DFT results

mBEEF run on ordered Mg0.75Hg0.25Se (space group Pmm2, no. 25) finished: mean atomic volume = 27.0 A^3/atom
HSE06+D3(BJ) run on C5H4N2O2 (space group P2_1/m, no. 11), at 2 GPa finished: theoretical direct band gap = 4.292 eV
HSE12 run on Eu4GeSTe4 (space group I4mm, no. 107) finished: total magnetic moment per atom = 2.80 Bohr magnetons per atom
r2SCAN run on GaNaAsH (space group P6_3mc, no. 186) finished: electron effective mass = 0.11 m_0
PBEsol run on NiCo3 (space group P6_3/mmc, no. 194), at 8 GPa finished: mean atomic volume = 10.0 A^3/atom
PBEsol run on W3Si2 (space group P4/mbm, no. 127) finished: bulk modulus B_0 = 267 GPa
r2SCAN run on Zn2HgBeSe4 (space group R3m, no. 160) finished: mean atomic volume = 22.9 A^3/atom
GLLB-SC run on Rh3Li2NaS6 (space group R-3, no. 148), -0.8% uniaxial strain along [0001] finished: directionally averaged hole effective mass (harmonic mean) = 1.455 m_0
HSE06 run on ferroelectric orthorhombic hafnium(IV) oxide, +2.25% shear strain between [010] and [001] finished: theoretical band-gap energy = 6.07 eV [experiment: HfO2 (phase not stated): band gap = 6.0 eV (gate dielectric)]
r2SCAN run on PtPdFeMg (space group Pmmm, no. 47) finished: formation enthalpy = -0.48 eV/atom
PBEsol run on WSb4 (space group C2/c, no. 15) finished: bulk modulus B_0 = 74 GPa
HSE06 run on TaMnO4 (space group P2/c, no. 13) finished: largest local magnetic moment (spin contribution) = 3.748 μB